Calculated properties

- Ni8Sb (I4/mmm, no. 139): DFT (r2SCAN) mean atomic volume 11.4 Å³ per atom